LAK on r2SCAN geometries predicts that an O atom (bonded to 2 In and 2 Ga; 3.61 Å from the defect) at interstitial H (charge +1; as a hydroxyl; nearest metals In at 2.4 Å, In at 2.5 Å, In at 2.6 Å, Ga at 3.1 Å and In at 3.1 Å) in amorphous In-Ga-Zn-O (In:Ga:Zn = 3:1:1) (remark: such values missed their lab check; a learned potential made the glass) has a NQCC C_Q for ¹⁷O of 4.12 MHz. DD-PBE0 on r2SCAN geometries gives copper interstitial in amorphous Zn2SiO4 (charge state q = +2, arithmetic mean over cells) (remark: not checked against measurements; a learned potential made the glass; a lower path may be missing) a barrier for 10 Å migration out of its deepest site of 2.36 eV. optB88-vdW//rev-vdW-DF2 predicts that the reaction HCl* → Cl* + H* on Ni-terminated δ-Ni2Si(100) (axes b < a < c) (remark: not checked against measurements) has a surface reaction energy ΔE, each adsorbate in its own cell of -1.04 eV. HSE06 ΔSCF on r2SCAN geometries predicts that an O atom (neighbours Ga at 1.91 Å (which has 5 O), In at 2.11 Å (5 O), In at 2.15 Å (6 O); 2.41 Å from the defect) at an O vacancy (charge 0; the missing O was bonded to 1 In and 3 Ga; nearest metals Ga at 1.8 Å, Ga at 2.3 Å, Ga at 2.3 Å, In at 2.4 Å and Ga at 3.6 Å) in InGaZnO4 with an amorphous structure (remark: not checked against measurements; a learned potential made the glass; it may ionize in a larger cell) has an O 1s core-level binding energy shift relative to the O average in the defect-free film of -0.56 eV. B2GP-PLYP-D3(BJ)//ωB97X-D3(BJ) gives the gas-phase dissociation CaCl → Ca + Cl (remark: not checked against measurements) a bond dissociation energy at 0 K of 4.12 eV. rev-vdW-DF2 gives Si(CH3)2(OC(CH3)(CHC(CH3)(O))) adsorbed on the Ir(111) surface a total net Bader charge summed over the adsorbate atoms of 0.27 e, a work function change upon adsorption at one adsorbate per 1.61 nm² of -0.89 eV and an ω_max of the adsorbate (harmonic) of 3062 1/cm. LAK predicts that LaAuGe (No. 186) (r²SCAN geometry) has a (ρ₀λ)_a, constant mean free path of 73.7 ×10⁻¹⁶ Ω m², a resistivity–mean free path product for transport along c, constant-λ approximation of 195 ×10⁻¹⁶ Ω m² and a ρ_0λ from the directionally averaged conductivity in the constant-mean-free-path approximation of 93.0 ×10⁻¹⁶ Ω m². PBEsol on HSE06 geometries gives the V_P defect in indium(III) phosphide (charge +2, spin 1/2, about C3v symmetry, nucleus: In with 4 P at 2.55 to 2.59 Å, 3.99 Å from the atom with the most spin, mean of 3 alike) (remark: this charge is never the stable one; the isotropic part lacks core polarization) an isotropic hyperfine coupling constant a_iso for ¹¹⁵In of 17.4 MHz and an anisotropic ¹¹⁵In hyperfine interaction constant b (A∥ = a + 2b) of 1.93 MHz.